monoclinic Ga2O3, (Vac_O–Al_Ga) defect complex, on the Ga site with 6 O neighbours at a mean 2.00 Å and the O site with 3 Ga neighbours at a mean 1.87 Å, net spin 1 μB at charge +1 and 0 μB at charge 0, in a metastable form at charge +1 / DD-r2SCAN (remark: one charge is never the lowest (negative U); the pair isn't bound at some charges; from an extrapolated curve; such barriers missed their lab check, and real ones can be far lower) / classical electron capture barrier at charge +1 from the configuration coordinate diagram: 0.27 eV
ZrHfO4 (Pc), (H_i–Y_Zr) defect complex, net spin 1 μB at charge +1 and 0 μB at charge 0, in a metastable form at charge 0 / HISS (remark: the same atoms are lower as another defect; the carrier changes its orbital on the way; the host also self-traps holes; from an extrapolated curve; such barriers missed their lab check, and real ones can be far lower) / ΔEb for hole capture, q = 0 (classical, from potential energy curves along the configuration coordinate): 0.03 eV
θ-Al2O3 (C2/m), vacancy of O, on the O site with 3 Al neighbours at a mean 1.83 Å, net spin 0 μB at charge +2 and 1 μB at charge +1 / DD-r2SCAN (remark: one charge is never the lowest (negative U); one vibration describes it poorly; such barriers missed their lab check, and real ones can be far lower) / classical electron capture barrier at charge +2 from the configuration coordinate diagram: 1.24 eV / Marcus activation energy for electron capture by the defect in charge state +2: 0.21 eV / ΔEb for hole capture, q = +1 (classical, from potential energy curves along the configuration coordinate): 1.14 eV / Marcus activation energy for hole capture by the defect in charge state +1: 0.53 eV
monoclinic ZrO2, La_Zr defect, net spin 2 μB at charge +1 and 1 μB at charge 0 / DD-r2SCAN (remark: the same atoms are lower as another defect; from an extrapolated curve; such barriers missed their lab check, and real ones can be far lower) / classical electron capture barrier at charge +1 from the configuration coordinate diagram: 2.30 eV
rutile TiO2 (P42/mnm), Pd on Ti's site, net spin 1 μB at charge +1 and 0 μB at charge 0 / HISS (remark: the same atoms are lower as another defect; depends on the cell's size; such barriers missed their lab check, and real ones can be far lower) / classical electron capture barrier at charge +1 from the configuration coordinate diagram: 1.64 eV
monoclinic HfO2 (P21/c), Lu on Hf's site next to Lu on Hf's site, net spin 0 μB at charge 0 and 1 μB at charge -1, in a metastable form at charge -1 / HSE06 hybrid DFT (remark: one charge is never the lowest (negative U); the carrier changes its orbital on the way; one vibration describes it poorly; the host also self-traps holes; from an extrapolated curve; such barriers missed their lab check, and real ones can be far lower) / ΔEb for hole capture, q = -1 (classical, from potential energy curves along the configuration coordinate): 0.83 eV / Marcus activation energy for hole capture by the defect in charge state -1: 0.26 eV
bixbyite In2O3, (Vac_In–Ga_In) defect complex, on the In site with 6 O neighbours at a mean 2.19 Å and the In site with 6 O neighbours at a mean 2.19 Å, net spin 1 μB at charge 0 and 0 μB at charge -1 / HISS (remark: such barriers missed their lab check, and real ones can be far lower) / classical electron capture barrier at charge 0 from the configuration coordinate diagram: 0.09 eV / Marcus activation energy for electron capture by the defect in charge state 0: 0.09 eV
3C-SiC (F-43m), Pt_Si defect, net spin 2 μB at charge 0 and 3 μB at charge -1 / HSE06 hybrid DFT (remark: the spin is unsure; such barriers missed their lab check, and real ones can be far lower) / classical electron capture barrier at charge 0 from the configuration coordinate diagram: 0.03 eV / Marcus activation energy for electron capture by the defect in charge state 0: 0.03 eV / Marcus activation energy for hole capture by the defect in charge state -1: 1.77 eV